Computed values

transition-state theory on optB88-vdW//r2SCAN+rVV10 (no better than guessing on published processes) run on bare (100) face of silicon (asymmetric dimers, p(2×2) periodicity) versus noncrystalline HfO2 carrying 6.7 OH groups per square nanometre, initial uptake of SiH4 with no inhibitor, precursor at 10 Pa (remark: r2SCAN+rVV10 missed its lab check on sticking probabilities; first steps on ideal surfaces, not a film's selectivity; one patch of a glass that a learned potential made; this approach missed its lab check on selectivity) finished: Δlog₁₀(uptake rate) at 400 °C (bare Si minus HfO2) = 3.6, Δlog₁₀(uptake rate) at 500 °C (bare Si minus HfO2) = 3.1